Compound	Symmetry	System	Method	Remark	Result
gaseous Mo(PH2)Cl3	-	-	ωB97M-V//ωB97X-D3(BJ)	the singlet is spin-contaminated, so the true gap may be twice this	energy of the singlet state with respect to the triplet state 35.8 kJ mol⁻¹
a-InGaZnO4 at a low density of 5.53 g/cm³	-	Ga atom (bonded to 4 O; 3.05 Å from the defect) at an O vacancy with one H 4.3 Å away (charge +1; as H on metal; the missing O was bonded to 3 Ga and 1 Zn; the metals nearest to the vacant site are Ga at 2.1 Å, Zn at 2.2 Å, Ga at 2.4 Å, Ga at 2.5 Å and Ga at 3.1 Å)	DFT (r2SCAN)	not checked against measurements; a learned potential made the glass; the structure isn't a minimum in HSE06; without the cell's charged background, about 0.2 eV higher per unit of positive charge; with the core hole its sign may differ	Ga 1s binding energy shift in the initial-state approximation, relative to the Ga mean in the pristine film 0.28 eV; initial-state Ga 1s core-level binding energy shift relative to the same atom in the defect-free structure 0.15 eV
thermal ALD of Ru on Ru(10-11) using Ru(DMPD)(EtCp) followed by H2O	-	doses: 10 Pa for 2 s then 100 Pa for 10 s, with 5 s purges, dmpd: 2,4-dimethylpentadienyl	a mean-field microkinetic model on r2SCAN+rVV10//rev-vdW-DF2 (worse than guessing on published processes)	this model missed its lab check; the model has no sink for the precursor's carbon, so any that stays limits growth	ALD window lower temperature limit, 50–400 °C scan 300 °C
the reaction SiH3N(CH3)2* → SiH2N(CH3)2* + H* on Si-terminated MnP-type RhSi(011) (axes b < a < c) precovered with 3.8 CH2CHCH2 per nm²	-	1.58 nm² cell	optB88-vdW//rev-vdW-DF2	the same calculation in rev-vdW-DF2 missed its lab check on clean surfaces' barriers; the layer has a lower arrangement that the search missed; the layer rearranges into a higher form than its reference, and a lower one may exist; any barrier to entering the layer is left out	E_a,app (from the gas-phase reactant) -0.80 eV
polar o-Hf0.5Zr0.5O2 with 6.25% of the cations replaced by Er and 1.56% of the O sites left vacant as compensation	-	clamped to the polar phase's (001) plane at -2% biaxial strain, in its own lowest orientation, one quasi-random Hf15Zr15Er2O63 cell	r2SCAN+rVV10	-	ECN(Er) 6.3; mean bond distance of Er to its bonded neighbours 2.246 Å; ECN(Hf) 6.7; mean bond distance of Hf to its bonded neighbours 2.129 Å; ECN(Zr) 6.6; mean bond distance of Zr to its bonded neighbours 2.139 Å
amorphous In-Zn-O with In:Zn = 2:1	-	O atom (bonded to 4 In; 3.98 Å from the defect) at an O vacancy (charge +2; the missing O was bonded to 3 In and 1 Zn; nearest metals Zn at 2.0 Å, In at 2.4 Å, In at 2.5 Å, In at 2.6 Å and In at 3.3 Å)	DFT (r2SCAN)	not checked against measurements; a learned potential made the glass; without the cell's charged background, about 0.2 eV higher per unit of positive charge; with the core hole its sign may differ	O 1s binding energy shift in the initial-state approximation, relative to the O mean in the pristine film 0.26 eV; initial-state O 1s core-level binding energy shift relative to the same atom in the defect-free structure 0.14 eV
aqueous HfF3-OHf(OH)3 + H3PO4 reaction (Hf–O cleavage, HfO2 cluster model)	-	3 further explicit waters, etchant at 1 mol/L, a path on which the metal first binds the new group	r2SCAN-D4/SMD//B3LYP-D4	this method missed its lab check; the change with temperature is unreliable; the metal has fewer neighbors than in many solids, so may react far more easily than its film; the metal may hold too few waters; ωB97M-V's barriers on metals are below measured ones; forms with a further bridge, which can be much lower, were left out	log10 k (Eyring, per bond, k in s⁻¹, 80 °C, 1 M etchant) 6.2; log10 k (Eyring, per bond, k in s⁻¹, 160 °C, 1 M etchant) 7.5
gaseous BBr3(OMe2)	-	name: tribromo(dimethyl ether)boron	G0W0@ωB97X-D3(BJ)//ωB97X-D3(BJ)	-	binding energy of occupied level 13 counted down from the HOMO, degenerate levels counted once 19.4 eV
SiMe3(NMe2) adsorbed on hydroxylated tetragonal SrTiO3(001), SrO-ended, with 3.3 OH that bridge two Sr and 3.3 lattice OH per nm²	-	coverage 0.83 per nm², intact	ωB97M-V//r2SCAN+rVV10	not checked against measurements; the real surface's reconstruction is left out; the surface is metastable, as it has a lower form; a bond of the surface opens	ΔE_ads (negative means binding) -0.95 eV
sinoite (disilicon dinitride oxide)	-	O_{N} center, net spin 0 μB at charge -1 and 1 μB at charge -2, in a metastable form at charge -1	HISS	one charge is never the lowest (negative U); such barriers missed their lab check, and real ones can be far lower	electron capture barrier E_b (classical, CCD, initial charge state q = -1) 0.29 eV
interstitial H in non-crystalline In-Si oxide of metal ratio In:Si = 5:1	-	Fermi level at the conduction band minimum, against ½H2	HSE06 (relaxed in HSE06)	a learned potential made the glass; not checked against measurements; some of its traps are shallow in r2SCAN, and may ionise in a larger cell	standard deviation of the site-dependent formation energy for the charge state q = -1 0.44 eV
Ni(iPr-amd)2 adsorbed on Al/Ni-terminated NiAl(110) precovered with 12.2 Al per nm²	-	1.64 nm² cell, iPr-amd: N,N'-diisopropylacetamidinate	RPBE//rev-vdW-DF2	the same calculation in rev-vdW-DF2 missed its lab check on clean surfaces; the surface itself rearranges; it binds differently on the clean surface	ΔE_ads relative to the clean surface (positive = weaker adsorption) -1.64 eV
the aqueous conversion of [Hg(NH2OH)(OH)(H2O)2]⁺ (distorted seesaw, singlet, ligand bound by 1 amine N, protonated at O on N) to [Hg(NH2OH)(OH)]⁺ (linear, singlet, ligand bound by 1 amine N, protonated at O on N)	-	balanced by liquid water; ligand, in any protonation state: hydroxylamine	r2SCAN-D4/SMD//B3LYP-D4 with no outer waters	not checked against measurements	standard free energy change ΔG° at 25 °C -3.4 kJ mol⁻¹
ordered Hf0.5Zr0.5O2	#7	(W_{Hf}–F_{O}) defect complex, polar orthorhombic phase, Hf and Zr in alternate (001) planes, charge 0, spin 3/2, on the O site with 2 Hf and 1 Zr at a mean 2.11 Å, about C1 symmetry, nucleus: O with 2 Zr at 2.12 to 2.25 Å, 1 W at 2.16 Å and 1 Hf at 2.23 Å, 2.16 Å from the atom with the most spin	PBEsol on HSE06 geometries	-	isotropic part of the ¹⁷O hyperfine tensor -1.88 MHz; axial component of the ¹⁷O hyperfine tensor, (A∥ − A_iso)/2 1.68 MHz; ¹⁷O C_Q -1.57 MHz; net unpaired spin inside the atomic Voronoi polyhedron 0.089 electrons
monoclinic (P21/c) ZrO2 with N on 3.12% of the anion sites and Cl on 3.12% of the anion sites	-	stress-free, Zr32O60N2Cl2 cell	DFT-PBEsol	not checked against measurements	theoretical band-gap energy (counting any defect levels) 3.43 eV
theta-aluminum(III) oxide	#12	(Mg_{Al}–Hf_{Al}) defect complex, charge +1, spin 1/2, on the Al site with 6 O at a mean 1.93 Å and the Al site with 6 O at a mean 1.93 Å, about C1 symmetry, nucleus: O with 2 Al at 1.83 to 1.96 Å and 1 Mg at 2.08 Å, with the most spin	DD-PBE0 on HSE06 geometries	HSE06, which gave the structure, may spread the hole too far	isotropic part of the ¹⁷O hyperfine tensor -58.0 MHz; axial component of the ¹⁷O hyperfine tensor, (A∥ − A_iso)/2 -128 MHz; ¹⁷O C_Q -14.9 MHz; net unpaired spin inside the atomic Voronoi polyhedron 0.855 electrons